Calculated properties

## oxidation by aqueous H2O2 of the Si–Si bond in silicon modeled as a Si(SiH3)F2–SiH3 cluster, 1 further explicit water, etchant at 1 mol/L, multistep oxidation
r²SCAN-D4/SMD//B3LYP-D4 results
remark: this method missed its lab check; a structure keeps a stray imaginary mode
Gibbs energy of the third transition state relative to the separated reactants (Si-O forming, Si-Si breaking, O-O breaking and H transfer, 25 °C): 48.5 kJ mol⁻¹

## the aqueous cleavage of the B-N bond of B(OH)2-NHBH2 (a cluster model of boron nitride) by water, 3 further explicit waters, in pure water, associative path
DLPNO-CCSD(T)/CBS//B3LYP-D4 plus ωB97M-V/SMD solvation results
remark: this method missed its lab check; in ωB97M-V/SMD it lies below a neighboring minimum, so is no barrier from that side
ΔG(TS3, B–N cleavage) vs. separated reactants at 25 °C: 65.2 kJ mol⁻¹